{"formula": "Sr3In8Sn3", "sg": "C2/m", "case": "neutral Sn vacancy (12-fold site), 28-atom cell, from the pure elements", "xc": "PBEsol", "defect formation energy [eV]": 0.66}
{"formula": "trigonal MgAs₂O₆(112̄0) surface", "sg": "No. 162", "case": "4.8 Å thick layer", "xc": "HSEsol", "electron affinity [eV]": 5.05}
{"formula": "TiMo₂", "case": "slab cut parallel to the (110) plane, ca. 11 Å thick", "xc": "PBEsol", "work function [eV]": 4.59}
{"formula": "orthorhombic K₂NaLi₃Ni₂O₄", "sg": "No. 21", "xc": "HSE06", "largest spin moment on one atom [μB]": 0.915}
{"formula": "trigonal MoMnGaC", "sg": "No. 164", "xc": "PET-OMat-S (machine-learned potential)", "elastic constant C44 [GPa]": 108.2, "Poisson's ratio (Hill average)": 0.293, "longitudinal speed of sound in a polycrystal [km/s]": 6.149, "transverse speed of sound in a polycrystal [km/s]": 3.325, "elastic Debye temperature [K]": 478.6}
{"formula": "tetragonal GdOs₂Si₂", "sg": "No. 139", "xc": "r2SCAN", "density of states within about 0.4 eV of the Fermi level [states/eV per atom]": 0.536, "spin polarisation near the Fermi level [%]": -5.02, "largest spin moment on one atom [μB]": 6.819}
{"formula": "Rb2LiRhH6", "sg": "P-3m1", "case": "neutral Li vacancy, 60-atom cell", "xc": "r²SCAN+rVV10", "net spin moment of the cell [μB]": 1, "largest spin moment on one atom [μB]": 0.187}
{"formula": "tetragonal In₂GaAlSb₄", "sg": "No. 115", "case": "Tl_In (site 2 of 3), site fraction 1/8", "xc": "r2SCAN", "calculated widest gap near the Fermi level [eV]": 0.304, "calculated gap between filled and empty levels [eV]": 0.304}
{"formula": "monoclinic Y₂Co₂Sn", "sg": "No. 10", "xc": "HSE06", "calculated band gap [eV]": 0.00}
{"formula": "tetragonal LaIrGeN(100) surface", "sg": "No. 129", "case": "6.0 Å thick layer", "xc": "HSE06", "remark": "doubtful: it includes the strain energy of another functional's geometry", "surface energy [J/m²]": 1.54}
{"formula": "monoclinic WMoSiGe₃", "sg": "No. 8", "xc": "r²SCAN+SOC", "remark": "doubtful: it includes the strain energy of another functional's geometry", "energy of formation [eV per atom]": -0.06}
{"formula": "tetragonal Ta₈Pt", "sg": "No. 139", "case": "Pt_Ta (q = 0) (8-fold site), in the tantalum-rich limit, using a cell of 27 atoms", "xc": "HSE06", "remark": "doubtful: it includes the strain energy of another functional's geometry", "defect formation energy [eV]": 1.61}
{"formula": "GaBr₂", "case": "slab cut parallel to the (001) plane, ca. 10 Å thick", "xc": "HSE06", "calculated band gap [eV]": 3.98}
{"formula": "orthorhombic Cd₅Hg₃Se₂Te₆", "sg": "No. 25", "case": "Sb_Te (site 2 of 4), site fraction 1/12", "xc": "r2SCAN", "remark": "doubtful", "net spin moment of the cell [μB]": 0.344, "largest spin moment on one atom [μB]": 0.071}
{"formula": "orthorhombic Sc₂ZrNi₄Si₄", "sg": "No. 71", "xc": "PBEsol", "bulk modulus [GPa]": 164}
{"formula": "orthorhombic NiV₂O₆(010) surface", "sg": "No. 38", "case": "8.0 Å thick layer", "xc": "SevenNet-0 (machine-learned potential)", "surface energy [J/m²]": 0.56}